Calculated properties

Compound & Case & Functional & Remark & Zero-point correction to ETS, with the free gas and the empty glass as reference [eV] \\
\hline
MgSiO₃ with an amorphous structure & reaction Si-O + HF → Si-F + H-O of one molecule with one Si-O bond, scission of one typical 1.62 Å bond, first shell of attacked Si: 4 O, of departing O: 1 Si + 2 Mg, O-centered angles involving this bond 98° and 130° & r2SCAN+rVV10 & a learned potential made the glass; other bonds change too; the highest of 2 saddles; rough, as the saddle's unstable mode wasn't resolved & 0.12 \\